Within r2SCAN + Boltzmann transport, hexagonal Pd5Ca (space group P6/mmm, hexagonal) (remark: this method missed its lab check) is found to have an electron mean free path at 295 K, as ρλ over the phonon-limited resistivity (along a) of 5.60 nm, an electron mean free path at 295 K, as ρλ over the phonon-limited resistivity (along c) of 4.13 nm, a current-weighted electron mean free path at 295 K (along a) of 6.92 nm and a current-weighted electron mean free path at 295 K (along c) of 4.85 nm.
Within RPBE + Boltzmann transport, tetragonal Os2LaSi2 (space group I4/mmm, tetragonal) (remark: the same calculation in r2SCAN missed its lab check) is found to have an electron mean free path at 295 K, as ρλ over the phonon-limited resistivity (along a) of 7.62 nm, an electron mean free path at 295 K, as ρλ over the phonon-limited resistivity (along c) of 8.13 nm, a current-weighted electron mean free path at 295 K (along a) of 8.10 nm and a current-weighted electron mean free path at 295 K (along c) of 8.58 nm.
delta-Al3Pd2 was studied in r2SCAN + Boltzmann transport (remark: this method missed its lab check), where its electron mean free path at 295 K, as ρλ over the phonon-limited resistivity (along a) equals 23.2 nm, its electron mean free path at 295 K, as ρλ over the phonon-limited resistivity (along c) equals 25.4 nm, its current-weighted electron mean free path at 295 K (along a) equals 25.1 nm and its current-weighted electron mean free path at 295 K (along c) equals 27.9 nm.
Within r2SCAN+SOC + Boltzmann transport, T1-pentamolybdenum trisilicide (remark: the same calculation in r2SCAN missed its lab check; the mean free path is too short for Boltzmann transport to be reliable) is found to have an electron mean free path at 295 K, as ρλ over the phonon-limited resistivity (along a) of 3.73 nm, an electron mean free path at 295 K, as ρλ over the phonon-limited resistivity (along c) of 3.59 nm, a current-weighted electron mean free path at 295 K (along a) of 4.15 nm and a current-weighted electron mean free path at 295 K (along c) of 4.10 nm.
Within PBEsol + Boltzmann transport, L12 Rh3Ta (remark: the same calculation in r2SCAN missed its lab check) is found to have an electron mean free path at 295 K, as ρλ over the phonon-limited resistivity of 12.2 nm and a current-weighted electron mean free path at 295 K of 14.3 nm.
Within r2SCAN + Boltzmann transport, tetragonal CaAl4 (space group I4/mmm, tetragonal) (remark: this method missed its lab check) is found to have an electron mean free path at 295 K, as ρλ over the phonon-limited resistivity (along a) of 8.54 nm, an electron mean free path at 295 K, as ρλ over the phonon-limited resistivity (along c) of 8.12 nm, a current-weighted electron mean free path at 295 K (along a) of 9.52 nm and a current-weighted electron mean free path at 295 K (along c) of 8.44 nm.
half-Heusler PtMgSb was studied in r2SCAN + Boltzmann transport (remark: this method missed its lab check), where its electron mean free path at 295 K, as ρλ over the phonon-limited resistivity equals 9.91 nm and its current-weighted electron mean free path at 295 K equals 10.5 nm.
tetragonal Ta3B2 (space group P4/mbm, tetragonal) was studied in r2SCAN + Boltzmann transport (remark: this method missed its lab check), where its electron mean free path at 295 K, as ρλ over the phonon-limited resistivity (along a) equals 16.3 nm, its electron mean free path at 295 K, as ρλ over the phonon-limited resistivity (along c) equals 17.5 nm, its current-weighted electron mean free path at 295 K (along a) equals 17.7 nm and its current-weighted electron mean free path at 295 K (along c) equals 18.3 nm.
tetragonal tin monophosphide was studied in r2SCAN+SOC + Boltzmann transport (remark: the same calculation in r2SCAN missed its lab check), where its electron mean free path at 295 K, as ρλ over the phonon-limited resistivity (along a) equals 14.9 nm, its electron mean free path at 295 K, as ρλ over the phonon-limited resistivity (along c) equals 14.9 nm, its current-weighted electron mean free path at 295 K (along a) equals 15.5 nm and its current-weighted electron mean free path at 295 K (along c) equals 14.2 nm.
tetragonal AgPd5P (space group P4/mmm, tetragonal) was studied in r2SCAN+SOC + Boltzmann transport (remark: the same calculation in r2SCAN missed its lab check), where its electron mean free path at 295 K, as ρλ over the phonon-limited resistivity (along a) equals 14.2 nm, its electron mean free path at 295 K, as ρλ over the phonon-limited resistivity (along c) equals 11.7 nm, its current-weighted electron mean free path at 295 K (along a) equals 15.3 nm and its current-weighted electron mean free path at 295 K (along c) equals 12.9 nm.
Within RPBE + Boltzmann transport, β-LiPb (space group Pm-3m) (remark: the same calculation in r2SCAN missed its lab check; the phonons aren't converged; the lattice has imaginary phonons at 295 K in one or more functionals) is found to have an electron mean free path at 295 K, as ρλ over the phonon-limited resistivity of 5.83 nm and a current-weighted electron mean free path at 295 K of 6.00 nm.
Within RPBE + Boltzmann transport, cubic AlPdLi2 (space group F-43m, cubic) (remark: the same calculation in r2SCAN missed its lab check) is found to have an electron mean free path at 295 K, as ρλ over the phonon-limited resistivity of 10.7 nm and a current-weighted electron mean free path at 295 K of 11.3 nm.
Within RPBE + Boltzmann transport, AlB2-type tantalum diboride (space group P6/mmm, hexagonal) (remark: the same calculation in r2SCAN missed its lab check) is found to have an electron mean free path at 295 K, as ρλ over the phonon-limited resistivity (along a) of 5.02 nm, an electron mean free path at 295 K, as ρλ over the phonon-limited resistivity (along c) of 4.88 nm, a current-weighted electron mean free path at 295 K (along a) of 5.62 nm and a current-weighted electron mean free path at 295 K (along c) of 5.53 nm.
L12 LaSn3 (space group Pm-3m) was studied in RPBE + Boltzmann transport (remark: the same calculation in r2SCAN missed its lab check; the lattice has imaginary phonons at 295 K in one or more functionals), where its electron mean free path at 295 K, as ρλ over the phonon-limited resistivity equals 4.13 nm and its current-weighted electron mean free path at 295 K equals 4.60 nm.
Within r2SCAN + Boltzmann transport, CsCl-type RhMg (space group Pm-3m, cubic) (remark: this method missed its lab check) is found to have an electron mean free path at 295 K, as ρλ over the phonon-limited resistivity of 18.3 nm and a current-weighted electron mean free path at 295 K of 18.8 nm.
Within RPBE + Boltzmann transport, V3PN (space group Cmcm) (remark: the same calculation in r2SCAN missed its lab check; the phonons aren't converged; the mean free path is too short for Boltzmann transport to be reliable) is found to have an electron mean free path at 295 K, as ρλ over the phonon-limited resistivity (along a) of 0.963 nm, an electron mean free path at 295 K, as ρλ over the phonon-limited resistivity (along b) of 1.26 nm, an electron mean free path at 295 K, as ρλ over the phonon-limited resistivity (along c) of 1.31 nm, a current-weighted electron mean free path at 295 K (along a) of 1.23 nm, a current-weighted electron mean free path at 295 K (along b) of 1.41 nm and a current-weighted electron mean free path at 295 K (along c) of 1.49 nm.
Within r2SCAN + Boltzmann transport, Cr3Si-type SnMo3 (remark: this method missed its lab check) is found to have an electron mean free path at 295 K, as ρλ over the phonon-limited resistivity of 5.56 nm and a current-weighted electron mean free path at 295 K of 5.73 nm.
AuCu3-type Sn3Y was studied in PBEsol + Boltzmann transport (remark: the same calculation in r2SCAN missed its lab check; the phonons aren't converged; the mean free path is too short for Boltzmann transport to be reliable), where its electron mean free path at 295 K, as ρλ over the phonon-limited resistivity equals 4.25 nm and its current-weighted electron mean free path at 295 K equals 4.67 nm.
Within r2SCAN + Boltzmann transport, cubic zirconium trialuminide (remark: this method missed its lab check) is found to have an electron mean free path at 295 K, as ρλ over the phonon-limited resistivity of 9.91 nm and a current-weighted electron mean free path at 295 K of 10.4 nm.
AuCu3-type Ga3Lu was studied in r2SCAN+SOC + Boltzmann transport (remark: the same calculation in r2SCAN missed its lab check), where its electron mean free path at 295 K, as ρλ over the phonon-limited resistivity equals 7.08 nm and its current-weighted electron mean free path at 295 K equals 7.86 nm.
Within PBEsol + Boltzmann transport, cubic molybdenum (space group Im-3m, cubic) is found to have an electron mean free path at 295 K, as ρλ over the phonon-limited resistivity of 11.3 nm and a current-weighted electron mean free path at 295 K of 13.0 nm.
Within r2SCAN+SOC + Boltzmann transport, A15 Mo3Ge (remark: the same calculation in r2SCAN missed its lab check) is found to have an electron mean free path at 295 K, as ρλ over the phonon-limited resistivity of 6.13 nm and a current-weighted electron mean free path at 295 K of 6.35 nm.
Within r2SCAN+SOC + Boltzmann transport, monoclinic AlAu (space group P21/m, monoclinic) (remark: the same calculation in r2SCAN missed its lab check) is found to have an electron mean free path at 295 K, as ρλ over the phonon-limited resistivity (xx, along a) of 9.50 nm, an electron mean free path at 295 K, as ρλ over the phonon-limited resistivity (yy, along b) of 9.28 nm, an electron mean free path at 295 K, as ρλ over the phonon-limited resistivity (zz) of 10.9 nm, a current-weighted electron mean free path at 295 K (xx, along a) of 9.95 nm, a current-weighted electron mean free path at 295 K (yy, along b) of 10.7 nm and a current-weighted electron mean free path at 295 K (zz) of 12.2 nm.
cubic In2RuLi (space group Fm-3m, cubic) was studied in r2SCAN+SOC + Boltzmann transport (remark: the same calculation in r2SCAN missed its lab check), where its electron mean free path at 295 K, as ρλ over the phonon-limited resistivity equals 8.53 nm and its current-weighted electron mean free path at 295 K equals 9.33 nm.
beta-molybdenum monoboride was studied in RPBE + Boltzmann transport (remark: the same calculation in r2SCAN missed its lab check), where its electron mean free path at 295 K, as ρλ over the phonon-limited resistivity (along a) equals 5.18 nm, its electron mean free path at 295 K, as ρλ over the phonon-limited resistivity (along b) equals 5.76 nm, its electron mean free path at 295 K, as ρλ over the phonon-limited resistivity (along c) equals 4.92 nm, its current-weighted electron mean free path at 295 K (along a) equals 5.60 nm, its current-weighted electron mean free path at 295 K (along b) equals 6.41 nm and its current-weighted electron mean free path at 295 K (along c) equals 5.83 nm.
Within RPBE + Boltzmann transport, trigonal CuNiSb2 (space group P-3m1, trigonal) (remark: the same calculation in r2SCAN missed its lab check) is found to have an electron mean free path at 295 K, as ρλ over the phonon-limited resistivity (along a) of 11.3 nm, an electron mean free path at 295 K, as ρλ over the phonon-limited resistivity (along c) of 9.88 nm, a current-weighted electron mean free path at 295 K (along a) of 12.0 nm and a current-weighted electron mean free path at 295 K (along c) of 11.1 nm.
Within r2SCAN+SOC + Boltzmann transport, tetragonal Co2ZrSi2 (space group I4/mmm, tetragonal) (remark: the same calculation in r2SCAN missed its lab check) is found to have an electron mean free path at 295 K, as ρλ over the phonon-limited resistivity (along a) of 9.62 nm, an electron mean free path at 295 K, as ρλ over the phonon-limited resistivity (along c) of 11.6 nm, a current-weighted electron mean free path at 295 K (along a) of 11.0 nm and a current-weighted electron mean free path at 295 K (along c) of 12.2 nm.
hexagonal IrAl3 (space group P63/mmc, hexagonal) was studied in r2SCAN+SOC + Boltzmann transport (remark: the same calculation in r2SCAN missed its lab check; the lattice has imaginary phonons at 295 K in one or more functionals), where its electron mean free path at 295 K, as ρλ over the phonon-limited resistivity (along a) equals 12.4 nm, its electron mean free path at 295 K, as ρλ over the phonon-limited resistivity (along c) equals 5.77 nm, its current-weighted electron mean free path at 295 K (along a) equals 19.1 nm and its current-weighted electron mean free path at 295 K (along c) equals 12.5 nm.
Heusler InAg2Li (space group Fm-3m, cubic) was studied in r2SCAN + Boltzmann transport (remark: this method missed its lab check), where its electron mean free path at 295 K, as ρλ over the phonon-limited resistivity equals 13.0 nm and its current-weighted electron mean free path at 295 K equals 13.6 nm.
Within r2SCAN+SOC + Boltzmann transport, YCu2Si2 (space group I4/mmm) (remark: the same calculation in r2SCAN missed its lab check) is found to have an electron mean free path at 295 K, as ρλ over the phonon-limited resistivity (along a) of 17.1 nm, an electron mean free path at 295 K, as ρλ over the phonon-limited resistivity (along c) of 14.6 nm, a current-weighted electron mean free path at 295 K (along a) of 18.2 nm and a current-weighted electron mean free path at 295 K (along c) of 15.3 nm.
TiCr2 (space group Fd-3m) was studied in r2SCAN + Boltzmann transport (remark: this method missed its lab check), where its electron mean free path at 295 K, as ρλ over the phonon-limited resistivity equals 9.44 nm and its current-weighted electron mean free path at 295 K equals 11.0 nm.
cubic GaPdLi2 (space group F-43m, cubic) was studied in PBEsol + Boltzmann transport (remark: the same calculation in r2SCAN missed its lab check), where its electron mean free path at 295 K, as ρλ over the phonon-limited resistivity equals 9.88 nm and its current-weighted electron mean free path at 295 K equals 10.4 nm.